Calculated properties

## (0001) face of beta-Si₃N₄ carrying 6.0 NH₂ sites and 6.0 NH sites per nm², band of the symmetric N-H stretch of weakly hydrogen-bonded NH2 bonded to Si (4 modes per cell) at the reacting site before the step N-H* + Hf(MeCp)2Me(OMe) → N-Hf(MeCp)2(OMe)* + CH4, 1.5 nm² cell
rev-vdW-DF2 results
remark: not checked against measurements
infrared intensity I⊥ (per cell, field perpendicular to the surface plane): 0.1 km/mol

## amorphous indium gallium zinc oxide with an atomic ratio of In:Ga:Zn = 10:1:1, O atom (bonded to 2 In and 1 Zn; 3.82 Å from the defect) at an O vacancy holding one H (charge +1; as H on metal; the missing O was bonded to 4 In; nearest metals In at 2.0 Å, In at 2.3 Å, In at 2.6 Å, In at 2.7 Å and Ga at 3.4 Å)
DFT (r2SCAN) results
remark: such values missed their lab check; a learned potential made the glass
oxygen-17 quadrupolar coupling C_Q: 4.06 MHz
ηQ: 0.86

## Ir (Fm3̄m, #225), one chlorine atom captured by a single vacancy, Cl next to 9 Ir
DFT (r2SCAN) results
nearest Cl–Ir separation: 2.34 angstrom
distance from Cl to the nearest ideal Ir lattice site (vacant): 0.59 angstrom

## hydrogenated amorphous silicon carbonitride (a-SiCN:H, 39 at.% H, Si₃₆N₂₂C₂₈H₅₄ cell), reaction Si-C + HF → Si-F + H-C of one molecule with one Si-C bond, at one 1.89 Å bond picked as typical, with the attacked Si bonded to 3 N and 1 C, and the leaving C to 2 H and 2 Si at angles of 107°, 110° and 115° to the bond, with the molecule beside it, before it reacts
r2SCAN+rVV10 results
remark: the glass is a bond-switching model
Bader effective charge of the Si being attacked: 2.99 e
Bader effective charge of the departing C atom: -1.43 e
Bader charge on the F atom of the molecule: -0.80 e
Bader charge on the transferred H atom: 0.71 e

## a-InGaO (In:Ga = 1:1), H atom (of a hydroxyl; nearest O at 0.982 and 1.73 Å; its O has Ga at 2.04 Å (which has 5 O), In at 2.09 Å (6 O)) at interstitial H (charge +1; as a hydroxyl; nearest metals In at 2.7 Å, Ga at 2.7 Å, In at 2.7 Å, Ga at 2.8 Å and In at 2.9 Å)
LAK on r2SCAN geometries results
remark: such values missed their lab check, which had only other elements; a learned potential made the glass; includes a lasting rearrangement of the glass
electric quadrupole coupling constant C_Q of the ²H nucleus: 0.233 MHz
ηQ: 0.06

## AlMe3 adsorbed on Ge(100)-(2×1), with one OH and one H on each dimer, and every OH on the same side of the row, coverage 0.78 per nm², intact
r2SCAN+rVV10 results
remark: at best metastable, as a reacted form is lower in r2SCAN+rVV10
slab deformation energy: 0.16 eV
adsorbate preparation energy: 0.34 eV
interaction energy of the deformed adsorbate and surface: -2.03 eV
adsorption energy contribution from nonlocal vdW correlation: -0.33 eV

## polar orthorhombic (Pca2_1) HfO₂, Y on 12.5% of cation sites, Ce on 6.25% of cation sites, compensating O vacancies on 3.12% of O sites, stress-free, one quasi-random Hf26Y4Ce2O62 cell, lowest unconstrained path found for polarization reversal in 32 formula units
DFT-LDA results
remark: not checked against measurements; the polar phase is strongly distorted
polarization reversal barrier: 71.2 meV per formula unit

## InGaZnO4 (P2/m), Li on Zn's site next to N on O's site, Ga and Zn ordered in rows, charge -1, spin 1/2, on the O site with 2 Ga and 2 Zn at a mean 2.03 Å, about Cs symmetry, nucleus: O with 1 Zn at 2.05 Å and 3 In at 2.15 Å, 2.9 Å from the atom with the most spin
PBEsol on HSE06 geometries results
isotropic ¹⁷O HFCC: -7.24 MHz
b(¹⁷O) in A∥ = a + 2b: -4.60 MHz
¹⁷O NQCC: 0.59 MHz
spin-up minus spin-down electron count in the atom's Voronoi cell: 0.026 electrons

## amorphous HfOF2, reaction Hf(hfac)3* + F* + Hhfac(g) → Hf(hfac)4* + HF(g) at a top Hf atom (originally bonded to 6 F), 1.39 nm² cell
ωB97M-V//r2SCAN+rVV10 results
remark: not checked against measurements; a state may be metastable; crowded by its periodic images; one site of one small amorphous model
energy change on ligand uptake: 0.60 eV

## amorphous TiO₂ with 4.1×10¹⁴ OH/cm², reaction [C6H5N]H* + Ru(EtCp)2 → [C6H5N]Ru(EtCp)* + EtCpH (Ru(EtCp)2 = bis(ethylcyclopentadienyl)ruthenium) at a full inhibitor layer of aniline (bound by aniline + OH* → C6H6N* + H2O; 2.7 per nm²), less one molecule per cell,, 1.46 nm² cell, gas at 10 Pa
transition-state theory on rev-vdW-DF2//r2SCAN+rVV10 results
remark: not checked against measurements; an unconfirmed saddle; one patch of a glass that a learned potential made; with estimated vibrations
decadic logarithm of the rate coefficient in s⁻¹ for reaction out of the adsorbed state at 250 °C: -7.0

## interstitial H near the interface of SiO2 on Si0.75Ge0.25(001) strained to Si, 6.8 Å into the Si0.75Ge0.25 from interface 2, bonded to 1 Ge + 1 Si at charge +1, bonded to 1 Si at charge -1
DFT (r2SCAN) results
remark: one site in one model; its depth differs with its charge; the same calculation in HSE06 missed its lab check
effective electron correlation energy, U_eff, of the defect in charge state 0: -0.40 eV

## the gas-phase oxidative addition Rh(C2H4)Cp + H2O → RhH(C2H4)Cp(OH)
ωB97M-V//ωB97X-D3(BJ) results
remark: this method missed its lab check on transition metals' reaction enthalpies
298 K reaction enthalpy: -15.9 kJ mol⁻¹
ΔGr at 1 bar and 100 °C: 40.2 kJ mol⁻¹
ΔGr at 1 bar and 200 °C: 55.2 kJ mol⁻¹
ΔGr at 1 bar and 300 °C: 70.1 kJ mol⁻¹
ΔGr at 1 bar and 400 °C: 84.8 kJ mol⁻¹

## free pair of neutral ruthenium and lutetium atoms, lowest electronic state found, the interaction energy over the bare nuclei's repulsion
scalar-relativistic r2SCAN results
remark: not checked against measurements
ratio of the interatomic potential to the unscreened nuclear Coulomb repulsion at 0.8 Å: 0.0106
ratio of the interatomic potential to the unscreened nuclear Coulomb repulsion at 0.9 Å: 0.00695
ratio of the interatomic potential to the unscreened nuclear Coulomb repulsion at 1 Å: 0.00454
ratio of the interatomic potential to the unscreened nuclear Coulomb repulsion at 1.1 Å: 0.00295
ratio of the interatomic potential to the unscreened nuclear Coulomb repulsion at 1.2 Å: 0.00190
ratio of the interatomic potential to the unscreened nuclear Coulomb repulsion at 1.3 Å: 0.00119

## amorphous Ta₂O₅ with 4.7×10¹⁴ OH/cm², reaction O-H* + MoCl5 → O-MoCl4* + HCl, 1.27 nm² cell
rev-vdW-DF2//r2SCAN+rVV10 results
remark: not checked against measurements; one patch of a glass that a learned potential made; other bonds change too; the slab has a lower form
reaction energy before product desorption, relative to the separated reactants: -2.01 eV
reaction energy including product desorption, relative to the separated reactants: -1.79 eV
by-product desorption energy: 0.22 eV

## gas-phase reaction TeH(NHMe) → TeH + NHMe
ωB97M(2)//PBE0-D3(BJ) results
remark: not checked against measurements; spin-orbit coupling is treated only roughly
BDE_298: 195.2 kJ mol⁻¹

## CHC(O)O adsorbed on Rh(211)
rev-vdW-DF2 results
remark: this method missed its lab check
E_form (ref. CH₄(g), H₂O(g), H₂(g)): 2.49 eV

## fluorinated monoclinic ZrO2(001), with 7.5 bridging F per nm², etch step *ZrF2 + HF(g) → *ZrF2-F + H (on 1 O) (HF splitting its H-F bond), 1.07 nm² cell
r2SCAN+rVV10 results
remark: not checked against measurements; no saddle was found
activation barrier from the start of the path: 0.00 eV

## adlayer of TaCp on Al-terminated Al3Ta(110), 1.4 nm² cell
RPBE//rev-vdW-DF2 results
remark: not checked against measurements
average formation energy per adsorbed species at 0.7 per square nanometre, referred to solid tantalum and the gases CH₄ and H₂: 6.01 eV
average formation energy per adsorbed species at 1.4 per square nanometre, referred to solid tantalum and the gases CH₄ and H₂: 5.82 eV
average formation energy per adsorbed species at 2.9 per square nanometre, referred to solid tantalum and the gases CH₄ and H₂: 6.02 eV
average formation energy per adsorbed species at 4.3 per square nanometre, referred to solid tantalum and the gases CH₄ and H₂: 6.75 eV

## polar tetragonal (P4mm) BaTiO₃(001) slab between the (001) faces of two short-circuited aluminum electrodes, 16 cation planes thick, ending in TiO2 below and BaO above, fcc Al strained to fit the film, abrupt single-domain model, polarized away from the top interface
r2SCAN+rVV10 results
remark: not checked against measurements; an electrode reconstructed; carriers spilled into the film in r2SCAN+rVV10, so barriers and fields reflect a pinned band edge, not the interface
OOP polarization at E = 0 for the atomic configuration at the center of the film: 28.7 μC cm⁻²
electric displacement at the centre of the film: 29.1 μC cm⁻²

## gas-phase reaction ZrCl₄ + HCOOH → Zr(HCOO)Cl₃ + HCl
collision-limit rate theory on PBE0-D3(BJ)//ωB97X-D3(BJ) results
remark: the same calculation in ωB97M-V missed its lab check on rates; no saddle was found, and the real rate may be far lower
log10 of an upper limit on the rate constant (cm³ molecule⁻¹ s⁻¹) at 100 °C in the high-pressure limit: -10.9
log10 of an upper limit on the rate constant (cm³ molecule⁻¹ s⁻¹) at 200 °C in the high-pressure limit: -10.6
log10 of an upper limit on the rate constant (cm³ molecule⁻¹ s⁻¹) at 300 °C in the high-pressure limit: -10.5
log10 of an upper limit on the rate constant (cm³ molecule⁻¹ s⁻¹) at 400 °C in the high-pressure limit: -10.3

## germanium dangling bond with two Si back-bonds and one Ge back-bond near the SiO₂/Si₀.₂₅Ge₀.₇₅(001) interface, Si₀.₂₅Ge₀.₇₅ relaxed, 1.4 Å into the Si0.25Ge0.75 from interface 1, total charge 0, reaction: Ge• + H2O → Ge-OH + H
r2SCAN+rVV10 results
remark: one path at one site in one model; the released atom ends up bonded, not free; not checked against measurements
energy barrier from the initial state to the transition state: 1.46 eV
reverse barrier: 0.95 eV
EFS − EIS: 0.50 eV

## Si(111), with one H on each top Si atom, O atom (in C5H9O2; bonded to C, and to Si of the surface; accepting an H bond from O) of reacted acetylacetone (enol) (turned into C5H9O2 (with H from the slab, on Si)), coverage 0.87 per nm²
PBEsol ΔSCF on r2SCAN+rVV10 geometries results
remark: not checked against measurements; other products may be lower
ΔBE(O 1s) relative to gas-phase acacH (O bonded to C): -0.87 eV

## hydrogen-terminated 4H-SiC(0001) with one Si-H bond per top-layer Si atom, etch step (*C)3SiH + NF2(g) → (*C)3Si• + NHF2(g) (NF2• taking H), 0.98 nm² cell
r2SCAN+rVV10 results
remark: on the hexagonally stacked one of this polytype's two terraces
N-H distance at the transition state (a bond that the reaction forms): 1.26 Å
silicon–hydrogen separation in the transition state for the bond that breaks: 1.83 angstrom
lower limit of the transition-state imaginary vibrational frequency: 1392 cm-1

## SiH₂Cl₂ + AlH₃ → SiH₃Cl + AlH₂Cl (gas-phase ligand exchange)
CCSD(T)//ωB97X-D3(BJ) results
remark: not checked against measurements
298 K reaction enthalpy: -71.7 kJ mol⁻¹

## reaction Mo(CH3NCH2)(N(CH3)2)* → Mo(N(CH3)2)* + CH3NCH2* on Mo(321)
harmonic transition-state theory on rev-vdW-DF2 results
remark: this method missed its lab check on barriers
log10(kf/s⁻¹) at 200 °C: 5.4
log10(kf/s⁻¹) at 300 °C: 6.8
log10(kf/s⁻¹) at 400 °C: 7.8
log10 of the reverse rate coefficient in s⁻¹ per surface site at 300 °C, for unit coverages of the reacting species: 7.3

## fragmentation of adsorbed Si₂H₆ into adsorbed SiH₃SiH₂ and one hydrogen adatom on the Si-terminated (111) face of C54 TiSi₂ precovered with bromine at an areal density of 8.8 atoms/nm², 1.36 nm² cell
RPBE//rev-vdW-DF2 results
remark: the layer has a lower arrangement that the search missed; the surface itself rearranges; the search may have missed a lower arrangement of the layer; may include a further rebuilding of the surface; the layer is metastable
TS energy vs. gas-phase reactant: 2.30 eV

## the reaction Mo((CH3)3CN)2(CH3NCH2)(N(CH3)2)* → Mo((CH3)3CN)2(N(CH3)2)* + CH3NCH2* on Mo/N-terminated β-Mo2N(001)
optB88-vdW//rev-vdW-DF2 results
remark: the same calculation in rev-vdW-DF2 missed its lab check; the program warned about an electronic state; no saddle, and the path may rise further
barrier along the proposed path, relative to the adsorbed reactant: 0.16 eV

## alpha-quartz GeO2 (P3121), F on O's site next to a vacancy of Ge, in its lowest form at each charge
DFT (r2SCAN) results
remark: not checked against measurements
relaxation volume in charge state 0: -13.0 Å³

## Cu(100) bearing 1.0 terrace I per nm², etch step *CuI + *I → CuI2(g) (the Cu is an adatom, and takes I from the terrace), 1.01 nm² cell
r2SCAN+rVV10 results
remark: not checked against measurements; a higher saddle may lie on the way; the open-shell product is less sure
overall barrier including desorption (largest rise from any state to a later one): 4.50 eV

## the gas-phase reaction Al(CH3CH(CH3)O)(C2H5)2 → AlH(CH3CH(CH3)O)(C2H5) + C2H4
ωB97M-V//PBE0-D3(BJ) results
remark: this method missed its lab check
ΔH_298K of reaction: 120.6 kJ mol⁻¹

## methylated amorphous SiO2 (a model of SiOCH), with 2.8 Si-CH3 and 1.4 OH per nm², H2 adsorbed on a full inhibitor layer of acetic acid (bound by AcOH + OH* → C2H3O2* + H2O; 0.7 per nm²), 1.45 nm² cell
r2SCAN+rVV10 results
remark: one patch of a glass that a learned potential made; the slab may have a lower form
shortest distance from the molecule's H to the surface's O: 2.69 angstrom
total Bader charge of the adsorbed molecule: 0.00 e

## monoclinic HfO2 (P21/c), Ir on Hf's site, net spin 1 μB at charge -2 and 0 μB at charge -3
DD-r2SCAN results
remark: one charge is never the lowest (negative U); the host also self-traps holes; such values missed their lab check
FWHM at 0 K of the luminescence from hole capture by a centre of charge -3: 0.46 eV